Simulation summary

* GaAlO3 [R3m], -2% biaxial strain in the (0001) plane: PBE+D4 volume per atom 9.5 Å3/atom
* rhombohedral In₃SbS₃ [No. 161], using the Ag₃SbS₃ cell parameters: r2SCAN+D4 calculated band gap 1.12 eV